According to r2SCAN, Y₄MgGa₁₂ [Im3̄m] has an atomic volume of 19.4 A^3/atom.